| crystal | symmetry | system | method | remark | result | experiment |
|---|---|---|---|---|---|---|
| CaScHf2N4 | Imma | (110) surface, 11.4 Å film | r2SCAN meta-GGA | - | specific surface energy 1.29 J/m² | - |
| Cu3Ag | - | (110) thin film, ~8 Å slab cut parallel to {100} of the cubic parent structure, with Rh occupying the outermost Ag sites | SOGGA | - | DOS near EF (about ±0.2 eV) 0.543 states/eV per atom | - |
| LiO8 | P-1, #2 | Be substitutional on Li (BeLi), sublattice concentration 1/4 | rVV10 | doubtful: a missing or small moment may come from starting with too little spin, or none | mean dopant–neighbour distance over the 6 closest atoms 1.985 Å; per-atom volume change ΔV/V0 0.764 % | - |
| FeCrTl2F6 | I4/mmm, #139 | - | r2SCAN meta-GGA | - | unit-cell parameter a 5.839 Å; c-axis lattice parameter 8.827 Å | - |
| In8P3As5 | R3m, #160 | neutral vacant P site (VP) (site 2 of 3), 48-atom cell, μi = μi(pure element) | GGA-PBEsol | - | defect formation energy 2.40 eV | - |
| Ga2InB2P5 (11-20) | R3m, #160 | t_film = 3.6 Å | HSE06 hybrid DFT | - | electron affinity χ 3.69 eV | - |
| TiMnNa2S4 | P2/m, #10 | Ag substitutional on Mn (AgMn), sublattice concentration 1/4 | r2SCAN meta-GGA | - | DOS near EF (about ±0.4 eV) 0.261 states/eV per atom; DOS spin polarization near EF 11.17 %; total magnetic moment per cell 4.426 Bohr magnetons; maximum site-projected spin moment 4.295 Bohr magnetons | - |
| Sr6AgCu | P-31c | Cd substituting for Ag, 1 in 4 | HSE06 hybrid DFT | - | energy of substitution 0.22 eV | - |
| Ruddlesden-Popper SnBa2O4 (1 0 0) | I4/mmm, #139 | t_film = 4.2 Å | GGA-PBEsol | - | electron affinity χ 2.18 eV | - |
| ZnHg6CdSe8 | P-42m, #111 | neutral Se antisite on the Hg site (SeHg) (site 3 of 3), supercell of 32 atoms | HSE06 hybrid DFT | - | theoretical largest gap near EF 0.650 eV; theoretical energy gap between occupied and unoccupied states 0.650 eV | - |
| MoNbSi (0 0 1) | Pnma, #62 | t_film = 8.0 Å | vdW-DF-cx | - | DOS near EF (about ±0.2 eV) 0.800 states/eV per atom | - |
| Au2Nb (11-20) | P6/mmm, #191 | t_film = 6.9 Å | r2SCAN+SOC | - | work function 5.09 eV | - |
| Y4Ga2N | - | (001) film, about 15 Å thick (on the ordered crystal's own axes), with Dy for the outermost Y | GGA-PBEsol | - | work function 2.63 eV | - |
| Cu3PSe4 | Pmn21, #31 | Mn substitutional on Cu (MnCu) (site 2 of 2), sublattice concentration 1/12 | HSE06 hybrid DFT | - | total magnetic moment per cell 4 Bohr magnetons; maximum site-projected spin moment 4.314 Bohr magnetons | - |
| AlN | R3m, #160 | neutral vacant N site (VN) (site 1 of 5), supercell of 70 atoms | DD-RSH-CAM | - | theoretical largest gap near EF 3.282 eV; theoretical energy gap between occupied and unoccupied states 1.647 eV; total magnetic moment per cell 1 Bohr magnetons; maximum site-projected spin moment 0.066 Bohr magnetons | undoped AlN (phase not stated): band gap 6.2 eV (298 K, second group's measurement, ±0.1 eV, optical absorption) |
| Ag2GeS3 | Cmc21, #36 | Ga substitutional on Ge (GaGe), sublattice concentration 1/6 | r2SCAN+D3(BJ)+SOC | doubtful: it includes the strain energy of another functional's geometry | energy of substitution -0.52 eV | - |
| ZnCoY2 (1 1 0) | Fm-3m, #225 | t_film = 4.8 Å | GGA-PBEsol | - | specific surface energy 1.05 J/m² | - |
| NiPt2Fe | P4/mmm, #123 | Al substitutional on Ni (AlNi), sublattice concentration 1/8 | PBEsol+DMFT | - | largest lasting magnetic moment of any d shell in the paramagnetic regime 2.759 Bohr magnetons; maximum equal-time d-shell moment 2.932 Bohr magnetons | - |
| Al2Ga5PAs6 | I-4m2, #119 | Sb substitutional on As (SbAs) (site 2 of 3), sublattice concentration 1/12 | MACE-MPA-0 (machine-learned potential) | - | energy of substitution 0.59 eV | - |
| YSc4InN6 | Pm | neutral Sc vacancy (site 4 of 4), 24-atom cell, from the pure elements | DFT-LDA | doubtful: it includes the strain energy of another functional's geometry | defect formation energy 10.17 eV | - |
| TaTiHf2N | P4/mmm, #123 | Nb substitutional on Hf (NbHf), sublattice concentration 1/12 | SevenNet-0 (machine-learned potential) | - | energy of substitution 0.20 eV | - |
| Cd2CaCs2O4 | C2/m, #12 | S substitutional on O (SO) (6-fold site), sublattice concentration 1/12 | SevenNet-l3i5 (machine-learned potential) | - | energy of substitution 1.02 eV | - |
| Al5B20CN24 | P1 | - | LAK | - | maximum site-projected spin moment 0.325 Bohr magnetons | - |
| Sn2ZnHf6 | - | (10-10) thin film, ≈13-Å-thick layer, indices in the ordered crystal's lattice basis | r2SCAN meta-GGA | - | work function 4.10 eV | - |
| AlAg2Ba | P63/mmc, #194 | Au substitutional on Ag (AuAg), sublattice concentration 1/16 | r2SCAN+SOC | - | DOS near EF (about ±0.4 eV) 0.509 states/eV per atom | - |
| Zn5Cu4Ba2 (1 0 0) | C2/m, #12 | t_film = 10.2 Å | HSE06 hybrid DFT | - | theoretical VBM–CBM gap 0.00 eV | - |
| MgLuAlO4 | R3m | neutral Mg-on-Al antisite, 28-atom cell | HSE06 hybrid DFT | - | theoretical largest gap near EF 5.406 eV; theoretical energy gap between occupied and unoccupied states 0.000 eV; total magnetic moment per cell 1 Bohr magnetons; maximum site-projected spin moment 0.117 Bohr magnetons | - |
| Ga4Rh4Zr3HfMg4 | P-43m, #215 | - | rSCAN | doubtful: the k-mesh, or the interpolation on it, may be too coarse | R at 589 nm 44.65 %; n(589 nm) 3.050; optical constant k at λ = 589 nm 2.374 | - |
| Ga4Co5Cr | P4/mmm, #123 | - | optB86b-vdW | - | theoretical VBM–CBM gap 0.00 eV | - |
| ZnBa2CuO4 | P4/mmm | - | GGA-PBEsol | - | volume 17.1 A^3/atom | - |
| ZnAu2Pd9 | P4/mmm, #123 | Pt substitutional on Pd (PtPd) (site 2 of 4), sublattice concentration 1/36 | GGA-PBEsol | - | energy of substitution 0.10 eV | - |
| V3S4 | P63/m | Mo substituting for V, 1 in 12 | PET-OMat-S (machine-learned potential) | - | energy of substitution 0.75 eV | - |